First-principles data

orthorhombic Ba3Cu2In9 (No. 71) was studied in r²SCAN, where its minimum Cu–In interatomic distance equals 2.71 Å, its nearest-neighbour In–In distance equals 2.96 Å and its minimum Ba–In interatomic distance equals 3.56 Å.

monoclinic Cs3TbDy2Se6 (No. 12) was studied in r2SCAN+rVV10, where its minimum Dy–Se interatomic distance equals 2.88 Å, its minimum Tb–Se interatomic distance equals 2.89 Å and its minimum Cs–Se interatomic distance equals 3.56 Å.

triclinic Rh7Pt4Ga (No. 2) was studied in r²SCAN, where its nearest-neighbour Rh–Rh distance equals 2.63 Å, its minimum Pt–Ga interatomic distance equals 2.66 Å, its minimum Rh–Pt interatomic distance equals 2.67 Å, its minimum Rh–Ga interatomic distance equals 2.69 Å and its nearest-neighbour Pt–Pt distance equals 2.70 Å.

Within r2SCAN+rVV10, monoclinic CsBiSnTe3 (No. 11) is found to have a minimum Sn–Te interatomic distance of 2.85 Å, a minimum Bi–Te interatomic distance of 3.04 Å and a minimum Cs–Te interatomic distance of 3.82 Å.

orthorhombic BaAc2H8 (No. 71) was studied in r²SCAN, where its nearest-neighbour H–H distance equals 2.44 Å, its minimum Ac–H interatomic distance equals 2.50 Å and its minimum Ba–H interatomic distance equals 2.62 Å.

orthorhombic YbOs2Al10 (No. 63) was studied in r²SCAN, where its minimum Os–Al interatomic distance equals 2.56 Å, its nearest-neighbour Al–Al distance equals 2.61 Å and its minimum Yb–Al interatomic distance equals 3.15 Å.

Within r²SCAN, Zr2RhIrBi2 (Pm) is found to have a minimum Rh–Bi interatomic distance of 2.76 Å, a minimum Zr–Ir interatomic distance of 2.77 Å, a minimum Zr–Rh interatomic distance of 2.77 Å and a minimum Ir–Bi interatomic distance of 2.78 Å.

Within r²SCAN, orthorhombic RbLu2CuSe3S (No. 63) is found to have a minimum Cu–S interatomic distance of 2.32 Å, a minimum Cu–Se interatomic distance of 2.45 Å, a minimum Lu–S interatomic distance of 2.67 Å, a minimum Lu–Se interatomic distance of 2.76 Å and a minimum Rb–S interatomic distance of 3.21 Å.

Within r2SCAN+U, tetragonal Mg6MnVO8 (No. 123) is found to have a minimum Mg–O interatomic distance of 2.06 Å, a minimum Mn–O interatomic distance of 2.13 Å and a minimum V–O interatomic distance of 2.13 Å.

Within r²SCAN, Zr4NS (I41md) is found to have a minimum Zr–N interatomic distance of 2.28 Å and a minimum Zr–S interatomic distance of 2.45 Å.

Within r²SCAN, tetragonal Ni2RhGa3 (No. 123) is found to have a minimum Ni–Ga interatomic distance of 2.49 Å and a minimum Rh–Ga interatomic distance of 2.60 Å.

orthorhombic Pr3Co3Ga (No. 63) was studied in r²SCAN, where its nearest-neighbour Co–Co distance equals 2.32 Å, its minimum Co–Ga interatomic distance equals 2.51 Å and its minimum Pr–Co interatomic distance equals 2.88 Å.